Computed values

PoTeSe4 [C2] by rVV10 → bulk modulus B 30 GPa
Ca₂CoNiIn₄ [Amm2, No. 38] by MACE-MPA-0 (machine-learned potential) → bulk modulus B 51 GPa
Ac4N2O3 [C2/m] by PBEsol → bulk modulus B 79 GPa
HfGe [Fm3̄m, No. 225] by PET-OMAD-S (machine-learned potential) → bulk modulus B 121 GPa
ZrPt₅ [Cmmm, No. 65] by SevenNet-0 (machine-learned potential) → bulk modulus B 204 GPa
MgZn2S2Te [Imm2] by PBEsol → bulk modulus B 60 GPa
Nb₃VC₂N₂ [R3̄m, No. 166] by PBEsol → bulk modulus B 323 GPa
Mo₂W₃C₅ [Amm2, No. 38] by PBEsol → bulk modulus B 394 GPa
Cs₃AuI₂ [I4/mmm, No. 139] by PET-MAD-S 1.6 (machine-learned potential) → bulk modulus B 9 GPa
NbTa₇ [P4/mmm, No. 123] by PBEsol → bulk modulus B 204 GPa
MgSc₄Zr [P4/mmm, No. 123] by MACE-MPA-0 (machine-learned potential) → bulk modulus B 48 GPa
Y₃Ni₂Cu [P4/mmm, No. 123] by HSE06 → bulk modulus B 79 GPa
AlGa₃O₆ [Cm, No. 8] by PBEsol → bulk modulus B 175 GPa
Sc6SbAs3Se2 [C2] by PBEsol → bulk modulus B 87 GPa
MgYNO [P4/mmm] by MACE-MPA-0 (machine-learned potential) → bulk modulus B 156 GPa
Mo₂PtNi [Cmmm, No. 65] by PBEsol → bulk modulus B 282 GPa
Tl₂SBr₅Cl [I4mm, No. 107] by LC-ωPBE → bulk modulus B 15 GPa
Ca₂RhAgN [P4/mmm, No. 123] by PET-OMat-S (machine-learned potential) → bulk modulus B 73 GPa
Sc₄NSe₃ [Cmmm, No. 65] by PBEsol → bulk modulus B 105 GPa
InGa₃PSb₃ [P3m1, No. 156] by PET-OMat-S (machine-learned potential) → bulk modulus B 44 GPa
PtNiGa [P63/mmc] by MACE-MPA-0 (machine-learned potential) → bulk modulus B 187 GPa
MnRuP₄ [P2/m, No. 10] by PBEsol → bulk modulus B 184 GPa
Ca₂SiF₈ [C2/m, No. 12] by PBEsol → bulk modulus B 72 GPa
CaMg₂Cu₃ [P4/mmm, No. 123] by PET-OMat-S (machine-learned potential) → bulk modulus B 54 GPa
Mg₄RhCu₃ [P4/mmm, No. 123] by PBEsol → bulk modulus B 87 GPa
CoCu₂ [P6̄2m, No. 189] by PBEsol → bulk modulus B 181 GPa
In₃SbSeS [Cmcm, No. 63] by PET-OMAD-S (machine-learned potential) → bulk modulus B 55 GPa
ZrTiSi [I4/mmm, No. 139] by PBEsol → bulk modulus B 141 GPa
Sr₂PdAl₂Ga [P6̄m2, No. 187] by PET-OMat-S (machine-learned potential) → bulk modulus B 44 GPa
Ti₂MoRu [Fm3̄m, No. 225] by PBEsol → bulk modulus B 210 GPa
In₂PSb [C2/m, No. 12] by BEEF-vdW → bulk modulus B 50 GPa
Na₂Li₂SrP₂ [R3̄m, No. 166] by SG4 → bulk modulus B 37 GPa